Calculated properties

crystal  space group  case  method  result
Ti  P6/mmm  (0001) in-plane biaxial strain of -1%  PBEsol  product of resistivity and electron mean free path in the ab plane 11.91 10⁻¹⁶ Ω m²; (ρλ)_c 14.03 10⁻¹⁶ Ω m²; total energy per atom referenced to zero strain 2.743 meV per atom; ⟨σ∥⟩ (tension positive) -2.731 GPa
GaAlP2  P3m1  at 2 GPa  SCAN  mean atomic volume 20.1 Å3/atom
K2Te  Fm-3m  -  GW (G0W0@PBE)  theoretical Eg 3.72 eV
B2 RuGa  Pm-3m  +2% biaxial strain in the (110) plane, other dimensions held  PBEsol  DOS near EF (about ±0.2 eV) 0.948 states/eV per atom; average Fermi velocity 4.589 10⁵ m/s; polarization-averaged intraband plasma energy 7.348 eV; bulk resistivity × MFP, directional mean 5.772 10⁻¹⁶ Ω m²; total energy per atom referenced to zero strain 16.44 meV per atom; ⟨σ∥⟩ (tension positive) 9.289 GPa